Computed values

Within PBEsol ΔSCF on r2SCAN+rVV10 geometries, an F atom (bonded to Al of the surface) of reacted SF4 (split into FS (on Ru), F (on Al) and 2 × F (on Al and Ru)) on bare RuAl(110) (coverage 1.00 per nm²) (remark: not checked against measurements; other products may be lower) is found to have a ΔE_B(F 1s) + Φ(adsorbate-free surface), relative to the average over 4 F bonded to S in gaseous SF4 of -5.01 eV.